SiCl₂I* → SiClI* + Cl* on the Si-terminated tetragonal MoSi₂(112) surface was studied in rev-vdW-DF2 (remark: the saddle has no imaginary mode on a rigid slab), where its Cl-Si separation at the saddle point for the dissociating bond equals 2.56 Å, its transition-state net Bader charge of the adsorbate equals -0.62 e and its ZPE correction to the forward barrier equals -0.02 eV.
Within rev-vdW-DF2, surface decomposition of SiBrCl* to SiBr* + Cl* on the Si termination of NbSi₂(101̄2) is found to have a Cl-Si separation at the saddle point for the dissociating bond of 2.49 Å, a magnitude of the imaginary vibrational wavenumber at the saddle point, slab kept rigid of 111 cm⁻¹, a transition-state net Bader charge of the adsorbate of -0.50 e and a ZPE correction to the forward barrier of -0.01 eV.
Within rev-vdW-DF2, the reaction SiClI2* → SiI2* + Cl* on Co/Si-terminated CoSi(100) is found to have a Cl-Si separation at the saddle point for the dissociating bond of 2.74 Å, a magnitude of the imaginary vibrational wavenumber at the saddle point, slab kept rigid of 102 cm⁻¹, a transition-state net Bader charge of the adsorbate of -0.33 e and a ZPE correction to the forward barrier of -0.01 eV.